a shorted capacitor of polar (Pca21) Hf0.5Zr0.5O2 (111) between Ru(0001) electrodes, 6 cation planes thick, ordered alloy, hcp Ru strained to fit the film, abrupt single-domain model, polarization counted from cubic fluorite, with Mo in place of the metal of the electrode's first plane at its top interface, at the bottom electrode by LDA on r2SCAN+rVV10 geometries (remark: the same calculation in r2SCAN+rVV10 missed its lab check; includes any change in the interface's bonding) → change in the electron barrier on polarization switching (pointing away from the electrode minus toward it) -0.25 eV